First-principles data

- GeS2 in Fdd2, orthorhombic, (010)-oriented surface, t_film = 20.7 Å: TPSS (remark: doubtful: it includes the strain energy of another functional's geometry) surface energy σ 0.21 J/m²
- Tl4InI5 in Immm, orthorhombic, (010)-oriented surface, t_film = 13.7 Å: DFT-HSE06 surface energy σ 0.06 J/m²